At the r2SCAN level, MgZrTi₂C in P4/mmm shows a Fermi-level DOS projected onto Zr 4d orbitals (per eV per Zr atom) of 0.36, a Fermi-level DOS projected onto Ti 3d orbitals (per eV per Ti atom) of 0.62 and a Fermi-level DOS projected onto C 2p orbitals (per eV per C atom) of 0.030.
According to r2SCAN, Sm₄MgRh in F4̄3m has a Fermi-level DOS projected onto Sm 5d orbitals (per eV per Sm atom) of 0.84 and a Fermi-level DOS projected onto Rh 4d orbitals (per eV per Rh atom) of 0.15.
According to r2SCAN, In₅Ga₂ in P1̄ has a Fermi-level DOS projected onto In 5s orbitals (per eV per In atom) of 0.096, a Fermi-level DOS projected onto In 5p orbitals (per eV per In atom) of 0.28, a Fermi-level DOS projected onto Ga 4s orbitals (per eV per Ga atom) of 0.072 and a Fermi-level DOS projected onto Ga 4p orbitals (per eV per Ga atom) of 0.30.
According to r2SCAN, VW in P4/nmm has a Fermi-level DOS projected onto V 3d orbitals (per eV per V atom) of 1.04 and a Fermi-level DOS projected onto W 5d orbitals (per eV per W atom) of 0.51.
At the r2SCAN level, Cu₂Au₄Al₃ in C2/c shows a Fermi-level DOS projected onto Cu 3d orbitals (per eV per Cu atom) of 0.074, a Fermi-level DOS projected onto Au 5d orbitals (per eV per Au atom) of 0.077 and a Fermi-level DOS projected onto Al 3p orbitals (per eV per Al atom) of 0.32.
At the r2SCAN level, LaIrPdAs₂ in P4/nmm shows a Fermi-level DOS projected onto La 5d orbitals (per eV per La atom) of 0.36, a Fermi-level DOS projected onto La 4f orbitals (per eV per La atom) of 0.093, a Fermi-level DOS projected onto Ir 5d orbitals (per eV per Ir atom) of 0.35, a Fermi-level DOS projected onto Pd 4d orbitals (per eV per Pd atom) of 0.32, a Fermi-level DOS projected onto As 4s orbitals (per eV per As atom) of 0.043 and a Fermi-level DOS projected onto As 4p orbitals (per eV per As atom) of 0.28.
At the r2SCAN level, AgCrIrO₆ in P3̄1c shows a Fermi-level DOS projected onto Ag 4d orbitals (per eV per Ag atom) of 0.52, a Fermi-level DOS projected onto Cr 3d orbitals (per eV per Cr atom) of 0.98, a Fermi-level DOS projected onto Ir 5d orbitals (per eV per Ir atom) of 0.63 and a Fermi-level DOS projected onto O 2p orbitals (per eV per O atom) of 0.31.
According to r2SCAN, Ti₆MoGa in P6̄m2 has a Fermi-level DOS projected onto Ti 3d orbitals (per eV per Ti atom) of 0.96, a Fermi-level DOS projected onto Mo 4d orbitals (per eV per Mo atom) of 0.89, a Fermi-level DOS projected onto Ga 4s orbitals (per eV per Ga atom) of 0.015 and a Fermi-level DOS projected onto Ga 4p orbitals (per eV per Ga atom) of 0.29.
At the r2SCAN level, NdCo9Si4 in I4/mcm shows a Fermi-level DOS projected onto Nd 5d orbitals (per eV per Nd atom) of 0.37, a Fermi-level DOS projected onto Co 3d orbitals (per eV per Co atom) of 0.38 and a Fermi-level DOS projected onto Si 3p orbitals (per eV per Si atom) of 0.22.
According to r2SCAN, ScMgRh₄ in F4̄3m has a Fermi-level DOS projected onto Sc 3d orbitals (per eV per Sc atom) of 0.31 and a Fermi-level DOS projected onto Rh 4d orbitals (per eV per Rh atom) of 0.76.
According to r2SCAN, Ti₅Si in Cmmm has a Fermi-level DOS projected onto Ti 3d orbitals (per eV per Ti atom) of 0.78 and a Fermi-level DOS projected onto Si 3p orbitals (per eV per Si atom) of 0.096.
At the r²SCAN+rVV10 level, Ba₂BiSnTe₅ in Cmc2₁ shows a Fermi-level DOS projected onto Ba 5d orbitals (per eV per Ba atom) of 0.056, a Fermi-level DOS projected onto Bi 6s orbitals (per eV per Bi atom) of 0.005, a Fermi-level DOS projected onto Bi 6p orbitals (per eV per Bi atom) of 0.065, a Fermi-level DOS projected onto Sn 5s orbitals (per eV per Sn atom) of 0.44, a Fermi-level DOS projected onto Sn 5p orbitals (per eV per Sn atom) of 0.088 and a Fermi-level DOS projected onto Te 5s orbitals (per eV per Te atom) of 0.010.
At the r2SCAN level, YSc in Cm shows a Fermi-level DOS projected onto Y 4d orbitals (per eV per Y atom) of 0.62 and a Fermi-level DOS projected onto Sc 3d orbitals (per eV per Sc atom) of 0.78.
According to r2SCAN, GdRhSi in Pnma has a Fermi-level DOS projected onto Gd 5d orbitals (per eV per Gd atom) of 0.52, a Fermi-level DOS projected onto Gd 4f orbitals (per eV per Gd atom) of 0.028, a Fermi-level DOS projected onto Rh 4d orbitals (per eV per Rh atom) of 0.37 and a Fermi-level DOS projected onto Si 3p orbitals (per eV per Si atom) of 0.32.
At the r2SCAN level, Y₃Co₂Ge₇ in Cmmm shows a Fermi-level DOS projected onto Y 4d orbitals (per eV per Y atom) of 0.46, a Fermi-level DOS projected onto Co 3d orbitals (per eV per Co atom) of 0.98, a Fermi-level DOS projected onto Ge 4s orbitals (per eV per Ge atom) of 0.053 and a Fermi-level DOS projected onto Ge 4p orbitals (per eV per Ge atom) of 0.28.
According to r2SCAN, Ag₈InGa₂ in C2/m has a Fermi-level DOS projected onto Ag 4d orbitals (per eV per Ag atom) of 0.050, a Fermi-level DOS projected onto In 5s orbitals (per eV per In atom) of 0.099, a Fermi-level DOS projected onto In 5p orbitals (per eV per In atom) of 0.53, a Fermi-level DOS projected onto Ga 4s orbitals (per eV per Ga atom) of 0.092 and a Fermi-level DOS projected onto Ga 4p orbitals (per eV per Ga atom) of 0.48.
At the r2SCAN level, HfTa2AlC2 in P63/mmc shows a Fermi-level DOS projected onto Hf 5d orbitals (per eV per Hf atom) of 0.15, a Fermi-level DOS projected onto Ta 5d orbitals (per eV per Ta atom) of 0.48, a Fermi-level DOS projected onto Al 3p orbitals (per eV per Al atom) of 0.068 and a Fermi-level DOS projected onto C 2p orbitals (per eV per C atom) of 0.12.
According to r2SCAN, Pd₂PtSn in P4/mmm has a Fermi-level DOS projected onto Pd 4d orbitals (per eV per Pd atom) of 0.20, a Fermi-level DOS projected onto Pt 5d orbitals (per eV per Pt atom) of 0.31, a Fermi-level DOS projected onto Sn 5s orbitals (per eV per Sn atom) of 0.001 and a Fermi-level DOS projected onto Sn 5p orbitals (per eV per Sn atom) of 0.049.
At the r²SCAN+U level, LiCu₂MnCl₆ in C2/c shows a Fermi-level DOS projected onto Cu 3d orbitals (per eV per Cu atom) of 0.65, a Fermi-level DOS projected onto Mn 3d orbitals (per eV per Mn atom) of 0.023 and a Fermi-level DOS projected onto Cl 3p orbitals (per eV per Cl atom) of 0.093.
At the r2SCAN level, Ti4SiN2 in Cmcm shows a Fermi-level DOS projected onto Ti 3d orbitals (per eV per Ti atom) of 0.79, a Fermi-level DOS projected onto Si 3p orbitals (per eV per Si atom) of 0.10 and a Fermi-level DOS projected onto N 2p orbitals (per eV per N atom) of 0.062.
At the r2SCAN level, TiCrB4 in Immm shows a Fermi-level DOS projected onto Ti 3d orbitals (per eV per Ti atom) of 0.35, a Fermi-level DOS projected onto Cr 3d orbitals (per eV per Cr atom) of 0.56 and a Fermi-level DOS projected onto B 2p orbitals (per eV per B atom) of 0.053.
According to r2SCAN, Mg₂Ga₄Al in I4/mmm has a Fermi-level DOS projected onto Ga 4s orbitals (per eV per Ga atom) of 0.042, a Fermi-level DOS projected onto Ga 4p orbitals (per eV per Ga atom) of 0.26 and a Fermi-level DOS projected onto Al 3p orbitals (per eV per Al atom) of 0.26.
According to r2SCAN, Y₄GaC₂S in P6̄m2 has a Fermi-level DOS projected onto Y 4d orbitals (per eV per Y atom) of 0.41, a Fermi-level DOS projected onto Ga 4s orbitals (per eV per Ga atom) of 0.043, a Fermi-level DOS projected onto Ga 4p orbitals (per eV per Ga atom) of 2.05, a Fermi-level DOS projected onto C 2p orbitals (per eV per C atom) of 0.18 and a Fermi-level DOS projected onto S 3p orbitals (per eV per S atom) of 0.012.
At the r2SCAN level, Ni₃Zn₄ in R3̄m shows a Fermi-level DOS projected onto Ni 3d orbitals (per eV per Ni atom) of 0.64 and a Fermi-level DOS projected onto Zn 3d orbitals (per eV per Zn atom) of 0.015.